At the r²SCAN+rVV10 level, one H2 molecule in porous organosilica glass (SiCOH) with Me/Si = 2/3 (simulation cell: Si27C18O45H54) (at the transition state in the bottleneck of one cell, centered 2.85 Å from the nearest atom of the unperturbed glass, shortest contact H···H 2.73 Å) (remark: the glass is a bond-switching model; the gas only turns or shifts at the saddle; a lower path may be missing; the top is approximate, as no saddle converged) shows an ω_harm of the guest (highest mode, fixed host) of 4390 1/cm.
At the r²SCAN+rVV10 level, one H2O molecule in SiBCN glass (H atomic fraction 8%, model stoichiometry Si28B24N54C8H10) (at the TS, bottleneck of one cell, d(center–nearest atom) = 2.17 Å in the unperturbed host, guest–host d_min = 2.06 Å for O···H) (remark: the glass is a bond-switching model; for the intact gas, which may also react with the glass; what the saddle joins is unconfirmed; the barrier is only a lower bound for its path) shows an ω_harm of the guest (highest mode, fixed host) of 3750 1/cm, a 2nd highest harmonic eigenfrequency of the guest with the glass immobilised of 3680 1/cm, a harmonic wavenumber ν̃ of the 3rd highest guest mode in a rigid glass matrix of 1610 1/cm, a 4th highest harmonic vibrational wavenumber of the guest in the rigid glass of 620 1/cm, a 5th highest harmonic vibrational wavenumber of the guest in the rigid glass of 490 1/cm and a 6th highest harmonic vibrational wavenumber of the guest in the rigid glass of 360 1/cm.
At the r²SCAN+rVV10 level, one Ne atom in AlN glass (at the saddle point of the hop through one cell's limiting aperture, a ring window of 5 Al and 5 N atoms, centered 1.32 Å from the closest atom of the undeformed glass, nearest contact Ne–N 2.22 Å) (remark: a learned potential made the glass; bonds of the glass change) shows an ω_harm of the guest (highest mode, fixed host) of 450 1/cm and a 2nd highest harmonic eigenfrequency of the guest with the glass immobilised of 260 1/cm.
According to r²SCAN+rVV10, one NH3 molecule in regular-density glassy SiO2 (structure created by bond switching) (at the saddle point of the hop through one cell's limiting aperture, a ring window of 7 Si and 7 O atoms, centered 1.94 Å from the closest atom of the undeformed glass, nearest contact H–O 1.79 Å) (remark: the glass is a bond-switching model) has a 7th highest harmonic vibrational wavenumber of the guest in the rigid glass of 870 1/cm, a 8th highest harmonic vibrational wavenumber of the guest in the rigid glass of 750 1/cm, a 9th highest harmonic vibrational wavenumber of the guest in the rigid glass of 490 1/cm, a 10th highest harmonic vibrational wavenumber of the guest in the rigid glass of 370 1/cm and a 11th highest harmonic vibrational wavenumber of the guest in the rigid glass of 230 1/cm.
At the r²SCAN+rVV10 level, one NO molecule in hydrogenated amorphous silicon carbide (SiC:H) with 42% H (modelled as Si40C44H60) (at one cell's lowest site, centred 2.39 Å from the nearest atom of the undisturbed glass, closest contact O to H 2.42 Å, at rest) (remark: the glass is a bond-switching model; the search can miss sites where the gas takes an electron or reacts) shows an ω_harm of the guest (highest mode, fixed host) of 1890 1/cm, a 2nd highest harmonic eigenfrequency of the guest with the glass immobilised of 190 1/cm, a harmonic wavenumber ν̃ of the 3rd highest guest mode in a rigid glass matrix of 160 1/cm, a 4th highest harmonic vibrational wavenumber of the guest in the rigid glass of 140 1/cm, a 5th highest harmonic vibrational wavenumber of the guest in the rigid glass of 80 1/cm and a 6th highest harmonic vibrational wavenumber of the guest in the rigid glass of 60 1/cm.
At the r²SCAN+rVV10 level, one Kr atom in HfO2 glass (most stable site in a single supercell, center 0.72 Å from the nearest unperturbed host atom, shortest guest–host distance d(Kr–O) = 2.62 Å, static) (remark: a learned potential made the glass; bonds of the glass change) shows an ω_harm of the guest (highest mode, fixed host) of 180 1/cm, a 2nd highest harmonic eigenfrequency of the guest with the glass immobilised of 130 1/cm and a harmonic wavenumber ν̃ of the 3rd highest guest mode in a rigid glass matrix of 80 1/cm.
At the r²SCAN+rVV10 level, one H2O molecule in HfSiO4 glass (at the TS, bottleneck of one cell, d(center–nearest atom) = 1.37 Å in the unperturbed host, guest–host d_min = 1.70 Å for H···O) (remark: a learned potential made the glass; bonds of the glass change; for the intact gas, which may also react with the glass; the barrier is only a lower bound for its path) shows a 7th highest harmonic vibrational wavenumber of the guest in the rigid glass of 400 1/cm and a 8th highest harmonic vibrational wavenumber of the guest in the rigid glass of 330 1/cm.
At the r²SCAN+rVV10 level, one H2O molecule in amorphous hydrogenated silicon nitride (SiN:H) with 20 atomic percent hydrogen (simulation cell Si44N62H26) (most stable site in a single supercell, center 2.05 Å from the nearest unperturbed host atom, shortest guest–host distance d(H–N) = 1.86 Å, static) (remark: the glass is a bond-switching model; for the intact gas, which may also react with the glass) shows a 7th highest harmonic vibrational wavenumber of the guest in the rigid glass of 260 1/cm, a 8th highest harmonic vibrational wavenumber of the guest in the rigid glass of 190 1/cm and a 9th highest harmonic vibrational wavenumber of the guest in the rigid glass of 130 1/cm.